Calculated properties

1. Zr at the Σ7 (321)[-111] symmetric tilt grain boundary in fcc Rh, substituting for Rh 1.4 Å from the boundary plane, one solute atom per 0.81 nm²: r2SCAN (remark: this method missed its lab check) dopant or impurity segregation energy, bulk Rh substitutional site as zero (negative if trapped) -0.09 eV
2. Sn segregant at the Ta-terminated Rh(111)/WC-type TaN(0001) coincidence interface, one solute atom per 1.00 nm², matched at 16:13 surface cells, rotated by 13.9°, TaN strained by 1.5% and 1.5%: r2SCAN (remark: not checked against measurements; an idealized interface, with no sites tried inside the TaN) E_seg at the most favorable segregation site, relative to a substitutional site in bulk Rh (negative if bound) -0.25 eV
3. Ti at the Rh(111)/TiN(001) coincidence interface, one solute atom per 1.00 nm², matched at 16:11 surface cells, rotated by 4.3°, TiN strained by 2.4% and -0.8%: PBEsol (remark: not checked against measurements; an idealized interface, with no sites tried inside the TiN) E_seg at the most favorable segregation site, relative to a substitutional site in bulk Rh (negative if bound) -0.17 eV
4. germanium at the coincidence-lattice interface of rhodium (111) with the (0001) face of β-phase Si₃N₄, one solute atom per 1.56 nm², matched at 25:3 surface cells, rotated by 30°, Si3N4 strained by 2% and 2%: RPBE (remark: not checked against measurements; an idealized interface, with no sites tried inside the Si3N4) E_seg at the most favorable segregation site, relative to a substitutional site in bulk Rh (negative if bound) -0.84 eV
5. W at the coincidence interface of Rh(111) with N-terminated wurtzite AlN(000-1), one solute atom per 0.75 nm², matched at 4:3 surface cells, rotated by 30°, AlN strained by -0.1% and -0.1%: PBEsol (remark: not checked against measurements; an idealized interface, with no sites tried inside the AlN) E_seg at the most favorable segregation site, relative to a substitutional site in bulk Rh (negative if bound) -0.28 eV
6. Mo solute at the Rh(111)∥BLG coincidence-lattice interface, one solute atom per 0.81 nm², matched at 13:16 surface cells, rotated by 13.9°, graphene strained by -1.6% and -1.6%: r²SCAN+rVV10 (remark: not checked against measurements; an idealized interface, with no sites tried inside the graphene) E_seg at the most favorable segregation site, relative to a substitutional site in bulk Rh (negative if bound) -0.40 eV
7. Cr segregant at the O-terminated Rh(111)/SiO₂(0001) coincidence interface (SiO₂ as α-quartz), substituting on the most open Rh site, one solute atom per 0.81 nm², matched at 13:4 surface cells, rotated by 13.9°, SiO2 strained by -1.5% and -1.5%: r2SCAN (remark: not checked against measurements; an idealized interface, with no sites tried inside the SiO2) dopant or impurity segregation energy, bulk Rh substitutional site as zero (negative if trapped) -0.50 eV
8. Mg at the Rh(111)‖3C-SiC(111) coincidence interface, SiC being Si-terminated, substituting on the most open Rh site, one solute atom per 0.75 nm², matched at 4:3 surface cells, rotated by 30°, SiC strained by 0.7% and 0.7%: r2SCAN (remark: not checked against measurements; an idealized interface, with no sites tried inside the SiC) dopant or impurity segregation energy, bulk Rh substitutional site as zero (negative if trapped) 0.42 eV